First-principles data

HSE06 on r²SCAN geometries run on amorphous In-Ga-Zn-O (In:Ga:Zn = 1:1:2), O atom (bonded to 1 In and 3 Zn; 3.18 Å from the defect) at an O vacancy (charge +2; the missing O was bonded to 2 In and 2 Zn; nearest metals Zn at 2.0 Å, In at 2.4 Å, In at 2.4 Å, Zn at 3.0 Å and Ga at 3.4 Å) (remark: such values missed their lab check; a learned potential made the glass; includes a lasting rearrangement of the glass) finished: ¹⁷O quadrupolar coupling constant C_Q = 2.45 MHz
one-shot HSE06 on r²SCAN+rVV10 orbitals and geometries run on free-standing (001)-cut membrane of rutile-structured TiO2 (P42/mnm) comprising 10 cationic layers, 2×2 slab, coverage of 8 H2O per 84 Å² on each face (remark: not checked against measurements; sensitive to the arrangement of H; the k-mesh can miss a band edge) finished: ionisation energy I (mean of top and bottom faces) = 6.85 eV
PBEsol run on polar orthorhombic (Pca21) ZrO2 with Ce on 9.38% of the cation sites, stress-free, one quasi-random Zr29Ce3O64 cell, uniform polarization reversal through the tetragonal structure (remark: not checked against measurements) finished: barrier height for polarization switching = 25.4 meV per formula unit, energy offset of the reversed-polarization state from the starting state, without dopant migration = 2.7 meV per formula unit, c-axis spontaneous polarization, half the polarization change on switching = 49.7 μC/cm2
r²SCAN+rVV10 run on (2×2)-O_hcp/Ru(0001) at θ_O = 0.25, surface Ru atom (bonded to 9 Ru, and to O and C of the adsorbate; 1.2 Å below the adsorbate-free surface's top heavy atom; one of 2 alike) beside reacted Cr(CO)6 (split into C5CrO5 (on Ru) and CO (on Ru)), coverage = 0.99/nm2 (remark: other products may be lower) finished: shortest Ru–Ru bond length = 2.55 Å, longest Ru–Ru bond length = 2.74 Å, Ru–O bond length to the adsorbate = 2.12 Å, Ru–C bond length to the adsorbate = 2.28 Å
LAK on r²SCAN geometries run on amorphous In-Ga-Zn-O (In:Ga:Zn = 1:2:1), O atom (bonded to 2 In and 1 Ga; 3.67 Å from the defect) at an O vacancy (charge +2; the missing O was bonded to 1 In and 2 Ga; nearest metals Ga at 2.1 Å, In at 2.4 Å, Ga at 2.5 Å, Ga at 3.2 Å and Ga at 3.4 Å) (remark: such values missed their lab check; a learned potential made the glass) finished: ¹⁷O quadrupolar coupling constant C_Q = 3.50 MHz
PBEsol run on diamond-cubic Ge, substitutional bromine atom, in the q = +1 charge state (remark: rough, as its electronic state depends on the k-points; the host's gap nearly or wholly closes in this functional) finished: smallest eigenvalue of the on-site force-constant matrix of Br = 1.4 eV/Å², intermediate principal value of the onsite force-constant tensor Φ_ii of the bromine atom = 1.4 eV/Å², Br self-force constant along the stiffest principal axis = 2.1 eV/Å²
r²SCAN on r²SCAN+rVV10 geometries run on dried amorphous SiO2, with strained, exposed Si and 1.4 free OH per nm², C atom (bonded to H and 2 N) of intact adsorbed imidazole, coverage 0.69 per nm² (remark: one small patch, and a learned potential made the glass; the surface is metastable, as it has a lower form) finished: Bader atomic charge q(C) in the electronic ground state = 1.08 e, Bader charge on core-ionised C, counting the hole's positive charge = -0.15 e, adsorbate Bader electron gain in the core-hole state (overstates charge transfer) = 0.13
harmonic transition-state theory on optB88-vdW//rev-vdW-DF2 run on RuH(PF3)4(ads) → RuH(PF3)3(ads) + PF3(ads) on RuAl(100) with Al termination (remark: the same calculation in rev-vdW-DF2 missed its lab check on barriers; an adsorbate has partly split) finished: log10 of the reverse rate coefficient in s⁻¹ per surface site at 300 °C, for unit coverages of the reacting species = -14.7
r²SCAN+rVV10 run on GaN(10-10) with all top-layer Ga and N atoms singly terminated by NH2 and H, respectively, etch step *NH + HCl(g) → Cl (on 1 Ga) + *NH-H (HCl splitting its H-Cl bond), simulation box with 0.99 nm² in-plane area (remark: the saddle covers only a later part of the step) finished: zero-point correction to the activation barrier (from the start of the path) = 0.03 eV, zero-point energy correction to the TS energy with respect to the isolated reactants = 0.15 eV
rev-vdW-DF2 run on B in place of one Ni atom 2.1 Å below the Al/Ni-terminated NiAl(110) surface, B relaxes off the site finished: z(B) − z(top atoms of clean surface) = -1.29 Å, off-centre displacement of the boron atom = 1.10 Å, shortest B–Ni distance = 2.14 Å, shortest B–Al distance = 2.22 Å, Bader charge on B = -1.03 e, maximal displacement magnitude among host atoms = 0.74 Å
harmonic transition-state theory on optB88-vdW//rev-vdW-DF2 run on reaction MoCp(CO)2(NO)* → Mo(CO)2(NO)* + (Cp)* on Mo(110) precovered with 1.7 (Cp) per nm², slab area 1.75 × 10⁻¹⁴ cm² per cell (remark: the same calculation in rev-vdW-DF2 missed its lab check on clean surfaces' barriers; an adsorbed state may be short-lived; it may split as it lands; the barrier may be too high, as the path starts above the reactants' lowest state; may be too fast, as any rise to the separated fragments isn't counted) finished: log10(k_1/s⁻¹), forward step, T = 200 °C = -17.0, log10(k_1/s⁻¹), forward step, T = 300 °C = -11.7, log10(k_1/s⁻¹), forward step, T = 400 °C = -8.0
B2GP-PLYP-D3(BJ)//ωB97X-D3(BJ) run on gas-phase ion-pair formation e⁻ + Ir(MeCp)(chd) → Ir(chd)⁺ + MeCp⁻ + e⁻, chd: 1,3-cyclohexadiene (remark: not checked against measurements) finished: 0 K thermochemical limit for the reaction = 10.04 eV
LDA run on perovskite-type SrHfO3 in which magnesium replaces 1 of the hafnium atoms and lanthanum replaces 2 of the strontium atoms in 8 formula units, most favorable arrangement found, cell and ions relaxed, space group P1, pseudo-cubic axes with a ≤ b ≤ c, monodomain fixed-strain response at 0 K (remark: the same calculation in r2SCAN+rVV10 missed its lab check) finished: lowest principal static dielectric constant = 25.6, principal static dielectric constant ε_2 (ε_1 ≤ ε_2 ≤ ε_3) = 25.8, maximum static dielectric eigenvalue ε_max = 29.2
LDA run on 4H-structured BiScO3, vanishing stress tensor (remark: not checked against measurements; the 4H hexagonal cell's phonons weren't tested) finished: total energy referenced to the perovskite polymorph = 378.7 meV per formula unit
HSE06 run on missing O atom near the interface of amorphous HfO2 with amorphous InGaZnO4, d = 3.3 Å from interface 2 into a-HfO2, local coordination 4 × Hf (remark: one site in one model) finished: total spin moment in charge state +2 = 0.00 μB, closest Hf–Hf distance across the vacancy at charge +2 = 3.58 Å
ωB97M-V//ωB97X-D3(BJ) run on gaseous GeF(OH)2, name: fluorodihydroxogermanium (remark: not checked against measurements) finished: ionization energy without geometry relaxation = 9.68 eV, adiabatic ionization energy = 8.42 eV, electron affinity (vertical) = 1.97 eV, electron affinity (adiabatic) = 2.93 eV, VDE of the anion = 3.69 eV
ωB97X-D3(BJ) run on first-order saddle point on the gas-phase ligand-exchange pathway from HfCl4 + SiH(CH3)3 to HfHCl3 + SiCl(CH3)3, via the spin-singlet route finished: forming Si–Cl bond length = 2.38 Å, Mayer bond order of the forming Si-Cl bond = 0.60
HSE06 on r²SCAN geometries run on Si (Fd-3m), Au_Si at a Lomer edge dislocation, Burgers vector 1/2⟨110⟩, line along ⟨110⟩, glide plane (001), core structure: 5/7 ring, one defect per 15.4 Å of line (remark: the same calculation in r2SCAN missed its lab check; the crystal between the cell's cores is strongly sheared) finished: E_b to the dislocation (E_b > 0 attractive), E_F at midgap, q_core = -1, q_bulk = 0 = 1.25 eV, E_b to the dislocation (q = +1, E_b > 0 attractive) = 1.17 eV, E_b to the dislocation (q = 0, E_b > 0 attractive) = 1.14 eV, E_b to the dislocation (q = -1, E_b > 0 attractive) = 1.34 eV
RPBE on rescaled rev-vdW-DF2 geometries run on W in place of one Ti atom 1.1 Å below the Si/Ti-terminated Ti5Si3(0001) surface (remark: the same calculation in rev-vdW-DF2 missed its lab check on pure metals; reference state: not fully relaxed) finished: ΔE_seg (this site minus the equivalent site at 3.8 Å depth) = 0.06 eV
HSE06 (relaxed in HSE06) run on +2 charged peroxide defect (self-trapped holes) in melt-quenched amorphous InGaZnO4 (270 K/ps), on atoms within a few Å of an O site at the top of the valence band, originally bonded to Zn at 1.84 Å, Ga at 1.89 Å, Zn at 1.92 Å (remark: a learned potential made the glass; not checked against measurements, and a related check on crystals missed; one site in one model) finished: defect correlation energy U_eff = -0.09 eV
harmonic transition-state theory on optB88-vdW//rev-vdW-DF2 run on SiI3OC(CH3)(CHC(CH3)(O))(a) → SiI2OC(CH3)(CHC(CH3)(O))(a) + I(a) on CoSi (100) with Co/Si termination (remark: the same calculation in rev-vdW-DF2 missed its lab check on barriers; an adsorbate has partly split) finished: log10 of the reverse rate coefficient in s⁻¹ per surface site at 300 °C, for unit coverages of the reacting species = -3.3
rev-vdW-DF2//r²SCAN+rVV10 run on SiF4/AlN(10-10) adsorption system with a bare substrate, molecular adsorbate, areal density 1.08 nm⁻² (remark: not checked against measurements; at best metastable, as a reacted form is lower in r2SCAN+rVV10) finished: ΔE_ads (negative means binding) = -0.54 eV
ωB97X-D3(BJ) run on gaseous PtI⁻, singlet, anion of: platinum monoiodide finished: ZPE correction = 0.013 eV, harmonic frequency = 214 cm⁻¹
harmonic transition-state theory on rev-vdW-DF2 run on reaction MoH2Cp2* → MoHCp2* + H* on Si-terminated hexagonal MoSi2(10-11) (remark: this method missed its lab check on barriers; the surface itself rearranges) finished: log10 of the reverse rate coefficient in s⁻¹ per surface site at 300 °C, for unit coverages of the reacting species = 2.4
DD-PBE0 run on interstitial Cl in amorphous In-Ga-Zn-O with an In:Ga:Zn atomic ratio of 1:3:6, site optimized at q = -1 to chloride, Cl bound to Zn neighbors at 2.41 Å, 2.41 Å and 2.48 Å, ε_F at the CBM, Cl chemical potential from ½Cl2 (remark: a learned potential made the glass; not checked against measurements; one site in one model; includes a lasting rearrangement of the glass) finished: E_f (q = -1) = -1.81 eV
r2SCAN run on HfO2 (Pca2₁) doped with Si at 6.25% of the cation sublattice, (001) film, -3% biaxial strain, Hf30Si2O64 SQS cell, homogeneous polarization switching via the tetragonal phase (remark: not checked against measurements; the tetragonal structure is distorted) finished: barrier height for polarization switching = 99.5 meV per formula unit, energy offset of the reversed-polarization state from the starting state, without dopant migration = 13.7 meV per formula unit, c-axis spontaneous polarization, half the polarization change on switching = 55.7 μC/cm2
RPBE//rev-vdW-DF2 run on H2* on Rh(111) at an acac precoverage of 1.3 nm⁻², 1.57 nm² cell, acac: acetylacetonate (remark: the same calculation in rev-vdW-DF2 missed its lab check on clean surfaces; it may split as it lands) finished: binding energy to the surface (negative if bound) = -0.17 eV
PBEsol run on rock-salt MgO with 1 Be for Mg in 16 formula units, (001) film at +2% biaxial strain, space group Cm (remark: not checked against measurements) finished: elastic strain energy relative to the stress-free state = 12.4 meV per formula unit, mean biaxial stress (negative if compressive) = 5.1 GPa
HSE06-D3(BJ)//r²SCAN+rVV10 with a CCSD(T) cluster correction run on β-Si3N4(0001) (OH: 6.0 nm⁻², NH: 6.0 nm⁻²), etch step (*N)SiF3 + HCl(g) → *NH + SiClF3(g) (HCl breaking the last Si-N back bond; once the site has reacted with 2 HF), simulation box with 1.50 nm² in-plane area (remark: not checked against measurements; the reference surface relaxed to a lower form; the surface is metastable, as it has a lower form) finished: reactant adsorption energy (negative if bound) = -0.43 eV, reaction energy ΔE_r (free reactants → free products) = -0.15 eV, ΔE (separated reactants → adsorbed products) = -0.45 eV, E_des of the gaseous product = 0.30 eV
r2SCAN run on Σ19 (331)[1-10] symmetric tilt grain boundary in rock-salt ZrN (remark: not checked against measurements) finished: grain boundary energy = 2.195 J m⁻², excess volume per area, ΔV/A = 0.62 Å
HSE06 on r²SCAN geometries run on GaN (space group P63mc) doped with 1.2×10²¹ cm⁻³ Te (2.78% of the N sublattice), neutral dopants on a regular lattice, r2SCAN cell of the dopant-free crystal, SOC off (remark: not checked against measurements; the valence band edge is ill-defined) finished: calculated mean energy of the Te p level in the gap (above the valence band edge) = 0.23 eV, calculated bottom of the Te p level in the gap (above the valence band edge) = 0.16 eV, calculated top of the Te p level in the gap (above the valence band edge) = 0.35 eV, occupancy of the Te p level in the band gap = 100 %, share on Te of the Te p level in the gap = 29 %
r²SCAN-D4/SMD//B3LYP-D4 with 12 explicit outer waters run on the aqueous equilibrium [Ce(H2O)8]³⁺ + H2PO4⁻ ⇌ [Ce(H2PO4)(H2O)7]²⁺ + H2O, ligand, in any protonation state: phosphate (remark: the same calculation in ωB97M-V/SMD missed its lab check; the method's mean absolute error on like measurements is 1.9 log units; Ce's f orbital was held fixed, which can move it by several kJ/mol) finished: log stability constant (log₁₀ K) at 25 °C = 1.0